First-principles data

PBEsol run on Al₄O₈Sn [C2/m, #12] finished: static relative permittivity = 8.7
r2SCAN run on As₂CaMgRb₂ [P-4m2, #115], with the lattice vectors of Rb₂CaMgSb₂ (remark: doubtful) finished: static relative permittivity = 16.6
PBEsol run on Fr2AsIBr4 [I4mm], on the lattice of Fr2PIBr4 finished: static relative permittivity = 7.9
PBEsol run on AgBC₄N₄ (silver tetracyanoborate) [P-43m, #215], uniaxial [111] strain of +1.5% finished: static relative permittivity = 3.0
PBEsol run on KScO2 [P63/mmc] finished: static relative permittivity = 16.5
PBEsol run on ordered BeZnSe₁.₅Te₀.₅ [R3m, #160] (remark: doubtful) finished: static relative permittivity = 9.6
PBEsol run on ordered Zn₀.₇₅Cd₀.₂₅S₀.₂₅Se₀.₅Te₀.₂₅ [P1, #1], uniaxial [001] strain of +0.8% (remark: doubtful) finished: static relative permittivity = 11.0
r2SCAN run on BaCa3S4 [Cmmm], +4.5% shear strain between [001] and [100] finished: static relative permittivity = 13.7
PBEsol run on GeMgSe₂ [P-3m1, #164] (remark: doubtful) finished: static relative permittivity = 52.5
PBEsol run on scheelite-type scandium orthovanadate finished: static relative permittivity = 23.1
r2SCAN run on ordered Na₀.₈K₀.₂H [R-3m, #166] finished: static relative permittivity = 8.7
r2SCAN run on Ra2YAsO6 [Fm-3m] finished: static relative permittivity = 19.4
PBEsol run on LaVO4 [P4/nbm], at 1.5 GPa finished: static relative permittivity = 16.7
PBEsol run on YNbO₄ (yttrium orthoniobate) [I4₁/amd, #141], +4.5% [100]/[001] shear strain finished: static relative permittivity = 13.1
PBEsol run on CaLi₄P₂ [R-3m, #166] finished: static relative permittivity = 16.6
PBEsol run on Ba2Al2O5 [C2/m] finished: static relative permittivity = 18.7